Simulation summary

HSE gives a (11-20) surface slab of barium hexafluoronickelate(IV) (thickness ≈ 11 Å, Br substituted for the outermost F) (remark: doubtful: the run may have ended in a false, metastable or unconverged electronic or spin state) a calculated band gap of 0.0 eV.
MS2 predicts that the TlLi<sub>2</sub>AsI<sub>6</sub> (10-10) surface (space group R-3, rhombohedral) (film 8.3 angstroms in thickness) has a calculated band gap of 1.6 eV.
HSE predicts that the ScBa<sub>2</sub>O<sub>4</sub> (001) surface (space group I4/mmm, tetragonal) (film 19.8 angstroms in thickness) has a calculated band gap of 0.0 eV.
HSE gives the SnFe<sub>5</sub> (010) surface (space group C2/m, monoclinic) (film 8.2 angstroms in thickness) a calculated band gap of 0.0 eV.
BEEF-vdW predicts that the Sn<sub>4</sub>Au (110) surface (space group I4<sub>1</sub>/a, tetragonal) (film 6.6 angstroms in thickness) has a calculated band gap of 0.0 eV.
SG4 gives In<sub>2</sub>Ba<sub>3</sub>As<sub>4</sub> (space group C2/m, monoclinic) a calculated band gap of 0.0 eV.
HSE gives the (0001) surface of In2Se (space group P63/mmc) (5.6 Å film) a calculated band gap of 1.5 eV.
HSE gives Ga<sub>3</sub>P<sub>2</sub>As (space group Cc, monoclinic) a calculated band gap of 2.2 eV.